DFT results

When IrNi2InB (space group P4/mmm) is calculated with optB86b-vdW, the mean atomic volume is 13 Å3/atom.
When SnAs3 (space group Pmm2) is calculated with r²SCAN, the cell length a is 3.879 Å, the b is 5.533 Å, the lattice parameter c is 4.342 Å, the density is 6.120 g/cm^3, the mean NN distance is 2.606 Å and the mean As–neighbor distance (6 nearest neighbors) is 2.885 Å.
When Cu2CrInO4 (space group C2/m) is calculated with TM (remark: not the ground state), the maximum spin magnetic moment on a single atom is 2.806 μB.
Measurements on unstrained CdS (cubic, F-43m) find a band gap of 2.5 eV (298 K). We ran r²SCAN on zincblende cadmium(II) sulfide (ε = +1% along [001], all other strain components zero) and found that its calculated Eg^dir is 1.498 eV.
When CuNiSi4 (space group R-3m) is calculated with r²SCAN, the density is 4.687 g/cm^3, the mean NN distance is 2.357 Å, the cell length a is 3.891 Å, the lattice parameter c is 19.01 Å and the d_avg (Si site to first-shell neighbours) is 2.528 Å.
We ran r²SCAN on CaSnSeO6 (space group P312) and found that its cell length a is 5.119 Å, its lattice parameter c is 5.000 Å, its density is 4.885 g/cm^3 and its mean NN distance is 1.903 Å.
When Mg2IrAl3 (space group R-3m) is calculated with vdW-DF-cx, the mean atomic volume is 17 Å3/atom.
When BaMg3Se4 (space group P63/mmc) is calculated with GGA-PBEsol, the E_f is -1.4 eV/atom.
We ran GGA-PBEsol on SrYScTe4 (space group P2/m) (ε_biax = +0.8% in the (001) plane) and found that its mean atomic volume is 35 Å3/atom.
We ran OFR2 on AgInSn (space group Cm) (remark: doubtful: it includes the strain energy of another functional's geometry) and found that its E_f is 0.1 eV/atom.
When AlSbO4 (aluminium antimonate) (space group P3121) is calculated with DD-r2SCANH, the calculated Eg^dir is 6.950 eV.
When Au2B (space group P63/mmc) is calculated with r²SCAN, the lowest optical-branch frequency at the BZ center (negative for an imaginary mode) is 34.08 cm^-1.
We ran HSE on Cu2CdSiS2Te2 (space group C2) and found that its mean Te–neighbor distance (4 nearest neighbors) is 2.642 Å.
We ran GGA-PBEsol on CaCdO2 (space group R-3m) and found that its elastic constant C13 is 85.68 GPa, its elastic constant C33 is 195.5 GPa, its elastic constant C44 is 49.17 GPa, its νH is 0.310, its aggregate compressional wave velocity VP is 5.915 km s⁻¹ and its transverse acoustic velocity vT in polycrystalline form is 3.103 km s⁻¹.
When L21 TaFe2Al (at 16 GPa) is calculated with r²SCAN, the cell length a is 5.752 Å, the density is 11.15 g/cm^3, the mean NN distance is 2.491 Å, the shortest bond length from Fe to its first coordination sphere is 2.491 Å, the longest Fe bond length in the first coordination shell is 2.491 Å and the ΔV/V is -5.722 %.
When Mg2PbS3 (space group P-3m1) (+2% biaxial strain in the (0001) plane) is calculated with M05, the calculated Eg^dir is 3.134 eV.